formula; space group; theory; result
YCa5Se6; C2/m, No. 12; r²SCAN+rVV10; "ε2^inter(0.5 eV) 0.32; ε2^inter(0.75 eV) 0.09; ε2^inter(1 eV) 0.03; ε2^inter(1.25 eV) 0.06; ε2^inter(1.5 eV) 0.15; ε2^inter(2 eV) 0.19"
AmFrCl6; R-3m, No. 166; r²SCAN+rVV10; "mean Bader atomic volume of francium 40.2 Å^3; mean Bader atomic volume of americium 16.6 Å^3; mean Bader atomic volume of chlorine 33.2 Å^3"
Sn3P2O8; P21/c, No. 14; r2SCAN meta-GGA; bulk elastic modulus 16 GPa
AuCuO2; P63/mmc, No. 194; r2SCAN meta-GGA; "Cu 3d orbital occupancy per atom 9.0; normalized first moment of the occupied Cu 3d projected density of states about EF -3.72 eV; Au 5d orbital occupancy per atom 9.3; normalized first moment of the occupied Au 5d projected density of states about EF -3.90 eV; O 2p orbital occupancy per atom 5.0; normalized first moment of the occupied O 2p projected density of states about EF -4.43 eV"
Ga2AuBa; R-3m, No. 166; r2SCAN meta-GGA; "absolute value of eQV_zz/h at the gallium nucleus 8.24 MHz; max. NQR freq. (Ga) 4.12 MHz"
Tl2Se3O9; P21/c, No. 14; r²SCAN+rVV10; "mean Bader atomic volume of thallium 15.8 Å^3; mean Bader atomic volume of selenium 15.5 Å^3; mean Bader atomic volume of oxygen 14.8 Å^3"
SrBaH2Cl2; P4mm, No. 99; r2SCAN meta-GGA; "average QTAIM charge of Ba 1.51 e; average QTAIM charge of Sr 1.59 e; average QTAIM charge of H -0.72 e; average QTAIM charge of Cl -0.83 e"
Pt2Zr2Hf3; C2/m, No. 12; r2SCAN meta-GGA; "elastic stiffness C11 199 GPa; elastic stiffness C12 97.0 GPa; elastic stiffness C13 111 GPa; elastic stiffness C22 180 GPa; elastic stiffness C23 109 GPa; elastic stiffness C33 206 GPa"